DFT results

HfInPd6 in No. 123, neutral In-on-Pd antisite defect (next to 4 In and 8 Pd), supercell size: 32 atoms by PBEsol+SOC → DOS within ~0.4 eV of E_F 0.204 states/eV per atom
In3Pd12W in No. 123, neutral missing Pd atom (site 3 of 5), supercell size: 32 atoms by HSE06 → DOS within ~0.4 eV of E_F 0.285 states/eV per atom
In4GaAlSb6 in C2, Sn substituting for In (site 1 of 4), 8.33% Sn by r2SCAN+SOC → DOS within ~0.4 eV of E_F 0.385 states/eV per atom
Ba3Ga3Mn3Pd2Pt in No. 8 by TASK → DOS within ~0.4 eV of E_F 0.381 states/eV per atom, spin polarisation near the Fermi level 18.41 %, largest local spin magnetic moment μ_spin 4.187 μ_B
AgSc2Zr2 in No. 139, neutral missing Zr atom, supercell size: 25 atoms by r2SCAN+D3(BJ)-ATM → DOS within ~0.4 eV of E_F 1.140 states/eV per atom
Ti3Mo2Al2C3 in R3m, neutral O interstitial, 40-atom cell by MGGAC → DOS within ~0.4 eV of E_F 0.427 states/eV per atom
RbSe8Ti5 in No. 12, neutral missing Se atom (site 1 of 4), supercell size: 28 atoms by r2SCAN → DOS within ~0.4 eV of E_F 0.733 states/eV per atom
CIn2OY6 in No. 225, neutral native C interstitial, supercell size: 30 atoms by r2SCAN → DOS within ~0.4 eV of E_F 0.389 states/eV per atom
α-Sn in Fd-3m by SCAN → DOS within ~0.4 eV of E_F 0.093 states/eV per atom
P2ScTi2Zr in No. 107, P-site As (next to 4 Sc, 4 Ti and 1 Zr), 1/10 substitution by r2SCAN → DOS within ~0.4 eV of E_F 0.701 states/eV per atom
PdAuAg6 in P-6m2, neutral Au-on-Ag antisite (site 1 of 2), 24-atom cell by r2SCAN+SOC → DOS within ~0.4 eV of E_F 0.272 states/eV per atom
Ga2Ir in No. 189, Ga-site Sn (12-fold site), 1/18 substitution by PBEsol → DOS within ~0.4 eV of E_F 0.315 states/eV per atom